Q: What does rev-vdW-DF2 give for ZnSnN2 [P-6m2]?
A: The average volume per atom is 13.5 Å³/atom.

Task: estimate the PBE result for tetragonal SrRuO3 [I4/mcm] (uniaxial [110] strain of +3%, laterally clamped).
Answer: average distance from each atom to its closest neighbor 2.130 angstrom, shortest O–neighbor distance in the first coordination shell 1.999 angstrom and longest center-to-vertex distance in the O coordination polyhedron 2.054 angstrom

Task: estimate the PBE result for Pb2ZrTiO6 [P4/mmm].
Answer: average volume per atom 13.6 Å³/atom

Q: What does SevenNet-l3i5 (machine-learned potential) give for Ta4Nb2C3N3 [P-62m]?
A: The formation energy per atom is -0.63 eV per atom.

Task: estimate the r2SCAN result for SnGeTe2 [Cm].
Answer: formation energy per atom -0.14 eV per atom

Q: What does r2SCAN give for SnSe2O6 [Pa-3] (-1.5% uniaxial strain parallel to [001])?
A: The mass density is 4.455 g/cm^3, the average distance from each atom to its closest neighbor is 1.750 angstrom, the shortest O–neighbor distance in the first coordination shell is 1.712 angstrom, the longest center-to-vertex distance in the O coordination polyhedron is 1.714 angstrom and the average lateral strain is 0.570 %.
As measured, unstrained SnSe2O6 (α, cubic, Pa-3) has a density of 4.534 g/cm³ (single crystal, calculated from X-ray cell).

Q: What does PBEsol give for VTeF2 [P4/mmm] (remark: not the ground state)?
A: The formation energy per atom is -1.77 eV per atom.

Task: estimate the PBEsol result for L12 TiPd3 [Pm-3m] (on the lattice of TiZn3) (remark: doubtful).
Answer: DOS within ~0.2 eV of EF 0.322 states/eV per atom

Task: estimate the HSE06 result for Sn4S2TeSe [Pm].
Answer: calculated direct gap Eg,dir 1.181 eV

Task: estimate the PBEsol result for GeSnO4 [Cmmm].
Answer: average volume per atom 10.8 Å³/atom

Task: estimate the SevenNet-l3i5 (machine-learned potential) result for Li2TaNbO6 [P4/m].
Answer: second-order elastic constant C44 60.59 GPa

Q: What does PBEsol give for SiGe [P3m1] (at 1 GPa)?
A: The average volume per atom is 21.2 Å³/atom.

Q: What does PBEsol give for Al4SbAs3 [P3m1] (remark: doubtful)?
A: The c is 13.48 angstrom.

Q: What does PBEsol give for PbCaZr2O6 [I-42m]?
A: The average volume per atom is 13.4 Å³/atom.

Task: estimate the PBEsol result for SrCaHf2O6 [P4/mmm].
Answer: electron effective mass m* 0.48 m_0

Q: What does optB88-vdW give for WC-type NbN [P-6m2] (under biaxial strain of +2% in the (0001) plane) (remark: without LO-TO splitting)?
A: The highest-frequency Γ mode without LO–TO splitting is 503 1/cm.